| Compound | Symmetry | Case | Functional | Result |
|---|---|---|---|---|
| VTa | Cmmm | - | HSE06 | near-Fermi-level density of states (DOS, window half-width ≈ 0.2 eV) 1.321 states/eV per atom; average vF 4.684 10⁵ m/s |
| Zr3NbN4 | Pm-3m | - | LDA | near-Fermi-level density of states (DOS, window half-width ≈ 0.2 eV) 0.390 states/eV per atom |
| IrB4 | R-3m | lattice fixed to that of NiB4 | r2SCAN | near-Fermi-level density of states (DOS, window half-width ≈ 0.2 eV) 0.297 states/eV per atom; polarization-averaged intraband plasma energy 5.069 eV; in-plane Drude plasma frequency 4.808 eV; unscreened plasma frequency along c 5.555 eV; (ρλ)_avg over directions 10.78 10⁻¹⁶ Ω m²; ρ0λ within the basal plane 11.64 10⁻¹⁶ Ω m² |
| B2 PdAl | Pm-3m | -1.2% (001) biaxial strain | LDA | near-Fermi-level density of states (DOS, window half-width ≈ 0.2 eV) 0.312 states/eV per atom; average vF 10.48 10⁵ m/s |